When AlF-covered Rh(100) (A = 1.16 nm²) is calculated with harmonic free energies on rev-vdW-DF2 (remark: not checked against measurements; rough, and ignores reactions; a lower bound, as no denser layer was counted), the equilibrium coverage (200 °C, under 10 Pa of AlF) is 13.8 per nm², the equilibrium coverage (300 °C, under 10 Pa of AlF) is 13.8 per nm² and the equilibrium coverage (400 °C, under 10 Pa of AlF) is 13.8 per nm².

We ran DD-r²SCAN on a defect pair of a substitutional Sn impurity at the In site and a substitutional Li impurity at the Zn site (Sn_In–Li_Zn) in InGaZnO4 in P2/m (with an ordered cation distribution, In sublattice site surrounded by 6 O at 2.19 Å on average, net spin moment 1 μB when the charge is +1 and 0 μB when it is 0, in a metastable geometry when it is +1) (remark: the pair isn't bound at some charges; such barriers missed their lab check, and real ones can be far lower) and found that its classical capture barrier from the configuration-coordinate curves (electron capture at charge +1) is 0.65 eV.

When the surface reaction CHOH* → HCO* + H* over η2-CuAl(001) (Al/Cu termination, b < c < a setting) is calculated with harmonic transition-state theory on r²SCAN+rVV10//rev-vdW-DF2 (remark: the same calculation in rev-vdW-DF2 missed its lab check on barriers), the log10 of the forward rate constant in s⁻¹ (200 °C) is 6.8, the log10 of the forward rate constant in s⁻¹ (300 °C) is 7.8, the log10 of the forward rate constant in s⁻¹ (400 °C) is 8.6 and the log10 of the backward rate constant in s⁻¹ (300 °C, per site at unit coverages) is 1.6.

We ran r²SCAN+rVV10 on B-La codoped zincblende AlN with 12.5% and 12.5% of the cations replaced, respectively (zero stress, one Al36B6La6N48 special quasirandom structure (SQS)) (remark: not checked against measurements) and found that its energy relative to the wurtzite phase is 38.1 meV per formula unit.